CdCl2-type cobalt dichloride (R-3m, rhombohedral)
functional: RPBE//rev-vdW-DF2
remark: not checked against measurements; open d shells are described poorly without a U
Gibbs formation energy at 200 °C under 1 bar Cl2, from solid Co, harmonic phonons: -0.297 eV per atom
Gibbs formation energy at 300 °C under 1 bar Cl2, from solid Co, harmonic phonons: -0.248 eV per atom
Gibbs formation energy at 400 °C under 1 bar Cl2, from solid Co, harmonic phonons: -0.199 eV per atom